Relaxed structures from a DFT study of S substituting for Si at the Σ3 (112)[1-10] symmetric tilt grain boundary in fluorite CoSi2

They can include metastable forms and reference structures, such as a clean host or a free molecule. Learned potentials proposed many of the starting structures, and made any amorphous part.

A slab (66 Co, 1 S and 131 Si atoms), relaxed in r2SCAN with the first 27 atoms held:
198
Lattice="11.276 0 0 0 9.2068 0 0 0 36.63" pbc="T T F"
Si 0.942 2.056 15.955
Si 4.701 2.056 15.955
Si 8.459 2.056 15.955
Co 0.942 4.343 16.138
Co 4.701 4.343 16.138
Co 8.459 4.343 16.138
Si 0.942 6.712 16.061
Si 4.701 6.712 16.061
Si 8.459 6.712 16.061
Si 2.821 5.323 17.182
Si 6.58 5.323 17.182
Si 10.339 5.323 17.182
Co 2.821 7.716 17.198
Co 6.58 7.716 17.198
Co 10.339 7.716 17.198
Si 2.821 0.9 17.333
Si 6.58 0.9 17.333
Si 10.339 0.9 17.333
Si 0.942 2.677 18.299
Si 4.701 2.677 18.299
Si 8.459 2.677 18.299
Co 0.942 4.953 18.475
Co 4.701 4.953 18.475
Co 8.459 4.953 18.475
Si 0.942 7.269 18.515
Si 4.701 7.269 18.515
Si 8.459 7.269 18.515
Co 6.617 4.215 6.455
Co 10.307 4.216 6.454
Si 6.586 6.456 6.544
Si 10.335 6.457 6.544
Si 0.859 5.008 7.384
Si 4.787 5.009 7.385
Co 8.461 7.311 7.408
Si 0.908 0.373 7.548
Si 4.734 0.372 7.547
Si 8.459 0.38 7.524
Si 8.462 4.995 7.455
Co 0.973 7.264 7.491
Co 4.673 7.264 7.489
Co 2.821 1.212 8.433
Co 2.822 5.706 8.43
Si 2.824 8.15 8.447
Co 6.585 1.216 8.471
Co 10.333 1.215 8.47
Si 2.819 3.396 8.505
Si 6.569 8.109 8.472
Si 10.351 8.109 8.473
Si 6.583 3.478 8.553
Si 10.335 3.478 8.554
Si 0.939 1.963 9.592
Si 4.704 1.963 9.592
Si 8.459 1.964 9.604
Co 0.988 4.285 9.575
Co 4.654 4.284 9.575
Co 8.46 4.267 9.641
Si 0.868 6.568 9.63
Si 4.777 6.569 9.629
Si 8.46 6.554 9.57
Si 2.822 0.414 10.613
Si 6.59 0.45 10.643
Si 10.331 0.45 10.643
Co 2.823 7.279 10.597
Co 6.603 7.348 10.648
Co 10.318 7.348 10.648
Si 6.569 5.022 10.673
Si 10.351 5.022 10.673
Si 2.821 4.981 10.756
Si 0.95 8.105 11.715
Si 4.694 8.105 11.714
Si 8.46 8.119 11.735
Co 0.952 1.184 11.753
Co 4.692 1.184 11.753
Co 8.46 1.201 11.778
Si 0.945 3.487 11.76
Si 4.697 3.487 11.76
Si 8.459 3.488 11.79
Si 2.821 6.548 12.804
Si 6.582 6.552 12.813
Si 10.335 6.552 12.813
Si 2.821 1.944 12.867
Si 6.571 1.948 12.862
Si 10.348 1.948 12.863
Co 2.821 4.232 12.886
Co 6.57 4.246 12.852
Co 10.348 4.245 12.851
Si 0.944 0.436 13.909
Si 4.698 0.436 13.909
Si 8.459 0.436 13.92
Si 0.944 5.032 13.929
Si 4.698 5.032 13.929
Si 8.459 5.031 13.92
Co 0.948 7.327 13.877
Co 4.695 7.328 13.876
Co 8.459 7.327 13.894
Si 2.822 8.105 14.91
Si 6.575 8.107 14.908
Si 10.344 8.106 14.908
Si 2.821 3.569 15.036
Si 6.579 3.576 15.019
Si 10.339 3.575 15.02
Co 2.821 1.173 15.1
Co 6.578 1.179 15.097
Co 10.341 1.178 15.097
Co 2.821 1.867 19.336
Co 6.581 1.867 19.336
Co 10.338 1.868 19.336
Si 2.82 8.74 19.43
Si 6.58 8.739 19.431
Si 10.338 8.74 19.432
Si 2.821 4.189 19.537
Si 6.58 4.189 19.539
Si 10.338 4.19 19.539
Si 0.941 1.144 20.526
Si 4.701 1.144 20.525
Si 8.459 1.143 20.527
Si 0.941 5.734 20.595
Si 4.701 5.734 20.595
Si 8.459 5.732 20.593
Co 0.94 8.069 20.588
Co 4.7 8.069 20.587
Co 8.459 8.067 20.588
Si 2.822 2.639 21.59
Si 6.583 2.64 21.591
Si 10.338 2.641 21.591
Co 2.82 4.957 21.672
Co 6.578 4.959 21.672
Co 10.338 4.96 21.673
Si 2.82 7.262 21.677
Si 6.579 7.265 21.682
Si 10.337 7.266 21.683
Co 0.941 1.892 22.685
Co 4.702 1.892 22.684
Co 8.46 1.892 22.687
Si 0.941 4.185 22.74
Si 4.698 4.185 22.74
Si 8.457 4.186 22.737
Si 0.942 8.8 22.762
Si 4.702 8.8 22.761
Si 8.46 8.801 22.76
Si 2.82 1.131 23.787
Si 6.577 1.134 23.799
Si 10.339 1.134 23.8
Si 2.824 5.728 23.841
Si 6.586 5.729 23.839
Si 10.338 5.729 23.84
Co 2.821 8.029 23.844
Co 6.58 8.037 23.85
Co 10.338 8.037 23.852
Si 0.939 2.649 24.878
Si 4.708 2.648 24.878
Si 8.462 2.647 24.875
Co 4.706 4.95 24.902
Co 8.462 4.94 24.901
Co 0.942 4.95 24.902
Si 8.458 7.248 24.918
Si 0.94 7.256 24.932
Si 4.702 7.255 24.929
Co 2.824 1.866 25.967
Co 6.587 1.878 25.982
Co 10.336 1.878 25.983
Si 2.823 4.175 25.982
Si 6.585 4.189 26
Si 10.337 4.189 26
Si 2.822 8.784 25.998
Si 6.572 8.779 26.022
Si 10.35 8.78 26.025
Si 8.463 5.708 27.044
Si 0.944 1.133 27.058
Si 4.703 1.131 27.056
Si 8.46 1.133 27.074
Si 0.935 5.692 27.059
Si 4.714 5.691 27.058
Co 0.956 8.01 27.149
Co 4.687 8.008 27.143
Co 8.459 8.011 27.105
Si 2.827 2.637 28.106
Si 6.585 2.672 28.14
Si 10.342 2.674 28.139
Si 2.822 7.144 28.057
Co 2.825 4.915 28.154
Co 6.597 4.981 28.175
Co 10.328 4.982 28.175
Si 6.576 7.215 28.206
Si 10.339 7.217 28.208
Si 0.937 4.137 29.116
Si 4.712 4.134 29.117
Si 8.463 4.132 29.142
Si 8.466 8.843 29.16
Si 0.925 8.857 29.184
Si 4.731 8.853 29.179
Co 0.944 1.863 29.26
Co 4.71 1.857 29.259
Co 8.465 1.872 29.272
Si 6.589 1.134 30.163
Si 10.343 1.139 30.165
Si 2.826 1.34 30.296
S 2.816 8.18 30.438

A slab (66 Co and 132 Si atoms), relaxed in r2SCAN with the first 27 atoms held:
198
Lattice="11.276 0 0 0 9.2068 0 0 0 36.63" pbc="T T F"
Si 0.942 2.056 15.955
Si 4.701 2.056 15.955
Si 8.459 2.056 15.955
Co 0.942 4.343 16.138
Co 4.701 4.343 16.138
Co 8.459 4.343 16.138
Si 0.942 6.712 16.061
Si 4.701 6.712 16.061
Si 8.459 6.712 16.061
Si 2.821 5.323 17.182
Si 6.58 5.323 17.182
Si 10.339 5.323 17.182
Co 2.821 7.716 17.198
Co 6.58 7.716 17.198
Co 10.339 7.716 17.198
Si 2.821 0.9 17.333
Si 6.58 0.9 17.333
Si 10.339 0.9 17.333
Si 0.942 2.677 18.299
Si 4.701 2.677 18.299
Si 8.459 2.677 18.299
Co 0.942 4.953 18.475
Co 4.701 4.953 18.475
Co 8.459 4.953 18.475
Si 0.942 7.269 18.515
Si 4.701 7.269 18.515
Si 8.459 7.269 18.515
Co 6.618 4.218 6.455
Co 10.308 4.218 6.454
Si 6.587 6.458 6.544
Si 10.336 6.459 6.544
Si 0.859 5.009 7.385
Si 4.788 5.01 7.385
Co 8.461 7.312 7.408
Si 0.908 0.374 7.548
Si 4.734 0.373 7.547
Si 8.459 0.381 7.524
Si 8.462 4.996 7.455
Co 0.973 7.266 7.491
Co 4.674 7.265 7.489
Co 2.822 1.213 8.433
Co 2.822 5.707 8.43
Si 2.825 8.151 8.447
Co 6.585 1.217 8.471
Co 10.334 1.216 8.47
Si 2.82 3.397 8.504
Si 6.569 8.111 8.472
Si 10.352 8.11 8.473
Si 6.583 3.479 8.553
Si 10.335 3.479 8.553
Si 0.94 1.964 9.593
Si 4.704 1.964 9.592
Si 8.46 1.965 9.605
Co 0.988 4.286 9.575
Co 4.654 4.285 9.575
Co 8.46 4.268 9.64
Si 0.868 6.569 9.63
Si 4.777 6.569 9.629
Si 8.46 6.555 9.57
Si 2.822 0.415 10.613
Si 6.59 0.451 10.643
Si 10.331 0.451 10.643
Co 2.823 7.28 10.597
Co 6.603 7.349 10.648
Co 10.318 7.348 10.649
Si 6.569 5.023 10.673
Si 10.352 5.023 10.672
Si 2.821 4.982 10.756
Si 0.95 8.105 11.715
Si 4.695 8.106 11.714
Si 8.46 8.12 11.735
Co 0.952 1.184 11.753
Co 4.692 1.185 11.753
Co 8.46 1.201 11.778
Si 0.945 3.487 11.76
Si 4.697 3.487 11.76
Si 8.459 3.489 11.79
Si 2.821 6.548 12.804
Si 6.582 6.553 12.813
Si 10.335 6.552 12.813
Si 2.821 1.944 12.867
Si 6.571 1.949 12.862
Si 10.348 1.948 12.863
Co 2.821 4.233 12.885
Co 6.57 4.247 12.851
Co 10.349 4.246 12.851
Si 0.944 0.436 13.909
Si 4.698 0.437 13.909
Si 8.459 0.436 13.92
Si 0.944 5.032 13.929
Si 4.698 5.033 13.929
Si 8.46 5.031 13.92
Co 0.948 7.328 13.876
Co 4.695 7.328 13.876
Co 8.459 7.328 13.894
Si 2.822 8.105 14.91
Si 6.575 8.107 14.908
Si 10.345 8.107 14.908
Si 2.821 3.569 15.035
Si 6.579 3.576 15.019
Si 10.339 3.576 15.019
Co 2.821 1.174 15.1
Co 6.578 1.179 15.097
Co 10.341 1.179 15.097
Co 2.821 1.868 19.337
Co 6.58 1.868 19.337
Co 10.339 1.869 19.337
Si 2.821 8.741 19.429
Si 6.58 8.741 19.428
Si 10.338 8.741 19.429
Si 2.821 4.191 19.542
Si 6.58 4.191 19.543
Si 10.338 4.192 19.543
Si 0.942 1.147 20.53
Si 4.7 1.147 20.53
Si 8.459 1.146 20.529
Si 0.942 5.732 20.595
Si 4.7 5.732 20.595
Si 8.459 5.73 20.595
Co 0.94 8.07 20.586
Co 4.701 8.07 20.585
Co 8.459 8.068 20.583
Si 2.822 2.645 21.592
Si 6.581 2.644 21.592
Si 10.339 2.644 21.592
Co 2.82 4.963 21.678
Co 6.577 4.96 21.679
Co 10.339 4.961 21.679
Si 2.821 7.266 21.673
Si 6.58 7.264 21.674
Si 10.337 7.265 21.675
Co 0.943 1.902 22.69
Co 4.7 1.902 22.69
Co 8.46 1.9 22.689
Si 8.457 4.194 22.748
Si 8.461 8.81 22.749
Si 0.941 4.195 22.754
Si 4.698 4.195 22.754
Si 0.94 8.81 22.755
Si 4.704 8.81 22.754
Si 2.82 1.143 23.8
Si 6.577 1.138 23.798
Si 10.34 1.138 23.798
Si 2.824 5.735 23.846
Si 6.581 5.731 23.846
Si 10.342 5.731 23.847
Co 2.821 8.043 23.831
Co 6.586 8.04 23.831
Co 10.333 8.04 23.834
Si 0.941 2.655 24.886
Si 4.706 2.655 24.886
Si 8.463 2.654 24.874
Co 8.461 4.945 24.919
Co 0.95 4.955 24.927
Co 4.698 4.955 24.927
Si 8.459 7.249 24.907
Si 0.941 7.258 24.904
Si 4.701 7.258 24.901
Co 2.823 1.895 25.985
Co 6.586 1.89 25.978
Co 10.337 1.89 25.979
Si 2.823 4.195 26.021
Si 6.579 4.199 26.013
Si 10.342 4.199 26.013
Si 2.823 8.796 25.993
Si 6.588 8.793 25.998
Si 10.335 8.793 26.001
Si 0.943 1.126 27.062
Si 4.702 1.125 27.061
Si 8.46 1.133 27.06
Si 0.948 5.717 27.082
Si 4.702 5.717 27.081
Si 8.463 5.71 27.068
Co 0.928 8.023 27.076
Co 4.715 8.023 27.07
Co 8.459 8.01 27.092
Si 6.591 2.665 28.138
Si 10.336 2.666 28.138
Si 2.823 7.231 28.082
Si 2.825 2.65 28.152
Co 2.825 4.956 28.21
Co 6.587 4.979 28.191
Co 10.339 4.978 28.191
Si 6.564 7.224 28.18
Si 10.351 7.224 28.181
Si 0.928 4.094 29.134
Si 4.722 4.092 29.133
Si 8.467 8.833 29.14
Si 8.463 4.117 29.155
Si 0.978 8.773 29.197
Si 4.676 8.768 29.196
Co 0.94 1.836 29.253
Co 4.712 1.833 29.251
Co 8.464 1.847 29.267
Si 6.574 1.107 30.129
Si 10.356 1.107 30.13
Si 2.826 1.151 30.211
Si 2.827 7.898 30.508
